DFT results

formula & case & functional & remark & result \\
\hline
amorphous HfO$_2$ with 6.7 OH/nm² & reaction [C4H9S]* + Hf(NO3)4 → NO3* + [C4H9S]Hf(NO3)3 at a full inhibitor layer of butanethiol (bound by BuSH + OH* → C4H9S* + H2O; 3.3 per nm²), less one molecule per cell,, 1.19 nm² slab cell, gas phase at 10 Pa & transition-state theory on HSE06-D3(BJ)//r²SCAN+rVV10 & not checked against measurements; no saddle was found; one patch of a glass that a learned potential made; the products lie above the transition state; with estimated vibrations & log10 of the net rate per site in s⁻¹ at 150 °C, ignoring competing reactions -10.6; log10 of the net rate per site in s⁻¹ at 250 °C, ignoring competing reactions -5.1; log10 of the net rate per site in s⁻¹ at 350 °C, ignoring competing reactions -3.3 \\
amorphous SiO$_2$ with 4.1 OH/nm² & TiI4 adsorbed on a full inhibitor layer of (dimethylamino)trimethylsilane (bound by SiMe3(NMe2) + H* → SiC3H9* + C2H7N; 2.8 per nm²), simulation cell cross-section 1.45 nm² & transition-state theory on optB88-vdW//r²SCAN+rVV10 & not checked against measurements; one patch of a glass that a learned potential made; the slab has a lower form; with estimated vibrations & base-10 logarithm of the rate constant for desorption of the intact molecule in s⁻¹ at 250 °C 12.6 \\
pristine W(110) & reaction Mo(PhEt)2 → C16H19Mo* + H* (by C-H scission; Mo(PhEt)2 = bis(ethylbenzene)molybdenum) at a full inhibitor layer of aniline (bound by aniline → C6H6N* + ½ H2; 2.7 per nm²), less one molecule per cell,, 1.48 nm² slab cell, gas phase at 10 Pa & transition-state theory on optB88-vdW//r²SCAN+rVV10 & not checked against measurements; with estimated vibrations & log10 k$_r$ (reverse reaction, k$_r$ in s⁻¹) at 250 °C 4.0 \\
TiN (100), bare & full inhibitor layer of pinacolborane (bound by HBpin → HBpin*), surface cell area 1.78 nm², 2.2 molecules nm⁻² & r²SCAN+rVV10 & this method missed its lab check on layers' densities and losses; its electronic state is in doubt & layer-averaged reaction energy per molecule -1.86 eV \\
bare Ru(0001) & tetrakis(dimethylamido)hafnium adsorbed on a full inhibitor layer of CF3C2H4SH (bound by CF3C2H4SH → C3H4SF3* + ½ H2; 5.7 per nm²), 1.57 nm² cell, gas at 10 Pa & transition-state theory on rev-vdW-DF2//r²SCAN+rVV10 & not checked against measurements; with estimated vibrations & log10 θ$_{mol}$,eq (fractional, non-reactive) at 250 °C -11.8 \\